Compound, Case, Method, Remark, Result
bare Ru(0001), "reaction Ru(EtCp)2 → C14H17Ru* + H* (by C-H scission; Ru(EtCp)2 = bis(ethylcyclopentadienyl)ruthenium) at a full inhibitor layer of butanethiol (bound by BuSH → C4H9S* + ½ H2; 5.7 per nm²), less one molecule per cell,, 1.57 nm² cell", r2SCAN+rVV10, an unconfirmed saddle, "dTS(C–H), reacting atoms 1.62 angstrom; dTS(H–Ru), reacting atoms 1.68 angstrom; dTS(C–Ru), reacting atoms 2.33 angstrom"
bare W(110), "reaction Hf(OtBu)4 → C16H35HfO4* + H* (by C-H scission; Hf(OtBu)4 = tetrakis(tert-butoxo)hafnium) at a full inhibitor layer of trimethoxy(propyl)silane (bound by Si(nPr)(OMe)3 → SiC5H13O2* + CH2O* + ½ H2; 2.0 per nm²), 1.48 nm² cell", r2SCAN+rVV10, "an unconfirmed saddle; the inhibitors move aside, over an unknown barrier", "dTS(C–H), reacting atoms 1.59 angstrom; dTS(H–W), reacting atoms 1.82 angstrom; dTS(C–W), reacting atoms 2.37 angstrom"